DFT results

CH₃CH₂I* → CH₃CHI* + H* on Ru(0001) with 3.1 Me-amd per nm² (1.59 nm² cell, Me-amd: N,N'-dimethylacetamidinate) was studied in r2SCAN+rVV10//rev-vdW-DF2 (remark: the same calculation in rev-vdW-DF2 missed its lab check on clean surfaces' barriers; the barrier may be too high, as the path starts above the reactants' lowest state; the clean surface's cell may differ in width; the clean surface's value is doubtful; further bonds break past the saddle), where its energy of the transition state less that on the clean surface, both relative to the gas equals 2.42 eV. Within RPBE//rev-vdW-DF2, the reaction Ni(CH2CHCH2)(Cp)* → Ni(CH2CHCH)(Cp)* + H* on Ni-terminated δ-Ni2Si(100) (axes b < a < c) precovered with 2.9 N(CH3)2 per nm² (1.05 nm² cell) (remark: the surface itself rearranges; the layer rearranges into a higher form than its reference, and a lower one may exist; it binds differently on the clean surface) is found to have an energy of the transition state less that on the clean surface, both relative to the gas of 2.99 eV. Within r2SCAN+rVV10//rev-vdW-DF2, the reaction Ir(C2H4)2(Cp)* + O* → Ir(cyclo[CCHCHCHCH])(C2H4)2* + OH* on Ir(211) precovered with 7.7 O per nm² (1.82 nm² cell) (remark: the same calculation in rev-vdW-DF2 missed its lab check on clean surfaces' barriers; the barrier may be too high, as the path starts above the reactants' lowest state; it binds differently on the clean surface; the clean surface's cell may differ in width) is found to have an energy of the transition state less that on the clean surface, both relative to the gas of 3.58 eV. the reaction SiH3CH3* → SiH2CH3* + H* on Si-terminated NiSi2(111) precovered with 7.8 CO per nm² (1.15 nm² cell) was studied in optB88-vdW//rev-vdW-DF2 (remark: the same calculation in rev-vdW-DF2 missed its lab check on clean surfaces' barriers; the layer has a lower arrangement that the search missed; the surface itself rearranges; the layer is metastable; it binds differently on the clean surface), where its energy of the transition state less that on the clean surface, both relative to the gas equals -0.44 eV. Within optB88-vdW//rev-vdW-DF2, the reaction Ni(Me-amd)2* → Ni(Me-amd)* + Me-amd* on Al/Ni-terminated NiAl(110) precovered with 11.0 H per nm² (1.64 nm² cell, Me-amd: N,N'-dimethylacetamidinate) (remark: the same calculation in rev-vdW-DF2 missed its lab check on clean surfaces' barriers; the barrier may be far too high, as the path may not begin at the reactant's lowest pose; it binds differently on the clean surface) is found to have an energy of the transition state less that on the clean surface, both relative to the gas of 0.86 eV. Within r2SCAN+rVV10//rev-vdW-DF2, the reaction Si3H8* → SiH3SiHSiH3* + H* on Si-terminated tetragonal MoSi2(112) precovered with 1.8 C6H6 per nm² (1.65 nm² cell) (remark: the same calculation in rev-vdW-DF2 missed its lab check on clean surfaces' barriers; the clean surface's cell may differ in width; it binds differently on the clean surface) is found to have an energy of the transition state less that on the clean surface, both relative to the gas of 0.17 eV. Within optB88-vdW//rev-vdW-DF2, IrF₆* → IrF₅* + F* on H-precovered Al/Ir-terminated IrAl(110) (7.8 H/nm²) (1.02 nm² cell) (remark: the same calculation in rev-vdW-DF2 missed its lab check on clean surfaces' barriers; the layer rearranges into a higher form than its reference, and a lower one may exist; the clean surface's value is doubtful) is found to have an energy of the transition state less that on the clean surface, both relative to the gas of -0.02 eV. Within optB88-vdW//rev-vdW-DF2, bond cleavage in SiHCl₃* giving SiCl₃* + H* on Si-terminated C54-TiSi₂(111) after preadsorption of 10.3 Cl atoms nm⁻² (1.36 nm² cell) (remark: the same calculation in rev-vdW-DF2 missed its lab check on clean surfaces' barriers; the layer has a lower arrangement that the search missed; the barrier may be too high, as the path starts above the reactants' lowest state; the surface itself rearranges; counts from the reactant's rearranged layer; the top may be too high, as its layer is in a higher form than the reactant's; may include a further rebuilding of the surface; a lower path, on which other bonds change too, may exist; the clean surface's value is doubtful) is found to have an energy of the transition state less that on the clean surface, both relative to the gas of 1.51 eV. the reaction Pt(CH3)3(Cp)* → Pt(CH2)(CH3)2(Cp)* + H* on Si-terminated PtSi(011) (axes b < a < c) precovered with 3.8 CH3 per nm² (1.58 nm² cell) was studied in rev-vdW-DF2 (remark: this method missed its lab check on clean surfaces' barriers; it binds differently on the clean surface), where its energy of the transition state less that on the clean surface, both relative to the gas equals 0.22 eV. the loss of one F atom from adsorbed RhF₆ to the Rh(111) surface, leaving RhF₅* and F*, at a C₂H₅ precoverage of 5.0 per nm² (1.01 nm² cell) was studied in RPBE//rev-vdW-DF2 (remark: it binds differently on the clean surface), where its energy of the transition state less that on the clean surface, both relative to the gas equals 0.81 eV. SiH₂I₂* dissociation to SiH₂I* + I* over Si-precovered, Si-terminated Mo₃Si(110) (8.9 adatoms/nm²) (1.35 nm² cell) was studied in r2SCAN+rVV10//rev-vdW-DF2 (remark: the same calculation in rev-vdW-DF2 missed its lab check on clean surfaces' barriers; DFT didn't follow the whole path; it binds differently on the clean surface), where its energy of the transition state less that on the clean surface, both relative to the gas equals 1.50 eV. conversion of adsorbed Mo((CH₃)₃CN)2(N(CH₃)₂)2 into Mo((CH₃)₃CN)2(CH₃NCH₂)(N(CH₃)₂)* plus adsorbed H on Mo(110), CN precoverage 4.6 nm⁻² (1.75 nm² cell) was studied in rev-vdW-DF2 (remark: this method missed its lab check on clean surfaces' barriers; the surface itself rearranges; the layer rearranges into a higher form than its reference, and a lower one may exist; the clean surface's cell may differ in width), where its energy of the transition state less that on the clean surface, both relative to the gas equals 2.58 eV. the WOCl₃–Cl bond-breaking step WOCl₄* → WOCl₃* + Cl* on Si-terminated t-WSi₂(112) with 3.2 N(CH₃)₂ nm⁻² preadsorbed (1.24 nm² cell) was studied in RPBE//rev-vdW-DF2 (remark: the layer rearranges into a higher form than its reference, and a lower one may exist; the clean surface was searched harder than the layer; the clean surface's value is doubtful), where its energy of the transition state less that on the clean surface, both relative to the gas equals 1.78 eV. Within optB88-vdW//rev-vdW-DF2, the reaction TaF5* → TaF4* + F* on Si-terminated TaSi2(10-12) precovered with 15.7 F per nm² (1.53 nm² cell) (remark: the same calculation in rev-vdW-DF2 missed its lab check on clean surfaces' barriers; the layer has a lower arrangement that the search missed; the surface itself rearranges; counts from the reactant's rearranged layer; the search may have missed a lower arrangement of the layer; may include a further rebuilding of the surface) is found to have an energy of the transition state less that on the clean surface, both relative to the gas of 0.11 eV. Within optB88-vdW//rev-vdW-DF2, the reaction Al(N(CH3)2)3* → Al(N(CH3)2)2* + N(CH3)2* on Al-terminated RuAl(100) precovered with 11.2 F per nm² (1.61 nm² cell) (remark: the same calculation in rev-vdW-DF2 missed its lab check on clean surfaces' barriers; the barrier may be too high, as the path starts above the reactants' lowest state; the layer rearranges into a higher form than its reference, and a lower one may exist; the search may have missed a lower arrangement of the layer; it binds differently on the clean surface) is found to have an energy of the transition state less that on the clean surface, both relative to the gas of 0.05 eV. the surface reaction RhF₆* → RhF₅* + F* over MnP-structured RhSi(011), Si-terminated, axes b < a < c, with a preadsorbed Cl density of 7.6 per nm² (1.58 nm² cell) was studied in r2SCAN+rVV10//rev-vdW-DF2 (remark: the same calculation in rev-vdW-DF2 missed its lab check on clean surfaces' barriers; the layer rearranges into a higher form than its reference, and a lower one may exist), where its energy of the transition state less that on the clean surface, both relative to the gas equals 1.91 eV. Within r2SCAN+rVV10//rev-vdW-DF2, the reaction Al(C2H5)3* → Al(C2H5)2* + C2H5* on Al-terminated γ-TiAl(110) precovered with 8.8 Cl per nm² (1.37 nm² cell) (remark: the same calculation in rev-vdW-DF2 missed its lab check on clean surfaces' barriers; the surface itself rearranges; counts from the reactant's rearranged layer; the top may be too high, as its layer is in a higher form than the reactant's; the search may have missed a lower arrangement of the layer; may include a further rebuilding of the surface; the layer is metastable; the slab's lower magnetic state isn't used; it binds differently on the clean surface) is found to have an energy of the transition state less that on the clean surface, both relative to the gas of 1.02 eV. the reaction AlH(CH3)2* → Al(CH3)2* + H* on Al/Sc-terminated Al3Sc(111) precovered with 5.2 I per nm² (1.16 nm² cell) was studied in rev-vdW-DF2 (remark: this method missed its lab check on clean surfaces' barriers; it binds differently on the clean surface), where its energy of the transition state less that on the clean surface, both relative to the gas equals 0.54 eV. Within RPBE//rev-vdW-DF2, TiF₄* dissociation to TiF₃* + F* over Al-precovered, Al-terminated Al₃Ti(110) (17.1 adatoms/nm²) (1.4 nm² cell) (remark: a structure isn't fully relaxed; DFT didn't follow the whole path; it binds differently on the clean surface) is found to have an energy of the transition state less that on the clean surface, both relative to the gas of 0.54 eV. Within optB88-vdW//rev-vdW-DF2, the reaction Si2Cl6* → 2 SiCl3* on Co/Si-terminated CoSi(100) precovered with 2.6 acac per nm² (1.56 nm² cell, acac: acetylacetonate) (remark: the same calculation in rev-vdW-DF2 missed its lab check on clean surfaces' barriers; a lower path, on which other bonds change too, may exist; it binds differently on the clean surface; the clean surface's cell may differ in width) is found to have an energy of the transition state less that on the clean surface, both relative to the gas of 2.91 eV. the reaction AlH(CH3)2* → Al(CH3)2* + H* on Al/Rh-terminated RhAl(110) precovered with 3.0 CH2CHCH2 per nm² (1.01 nm² cell) was studied in r2SCAN+rVV10//rev-vdW-DF2 (remark: the same calculation in rev-vdW-DF2 missed its lab check on clean surfaces' barriers; the clean surface's value is doubtful), where its energy of the transition state less that on the clean surface, both relative to the gas equals 0.07 eV. the reaction NH* + O* → OH* + N* on Si-terminated CoSi2(111) precovered with 9.9 N per nm² (1.12 nm² cell) was studied in optB88-vdW//rev-vdW-DF2 (remark: the same calculation in rev-vdW-DF2 missed its lab check on clean surfaces' barriers; the surface itself rearranges; the program warned about an electronic state; the layer rearranges into a higher form than its reference, and a lower one may exist; may include a further rebuilding of the surface), where its energy of the transition state less that on the clean surface, both relative to the gas equals -2.35 eV.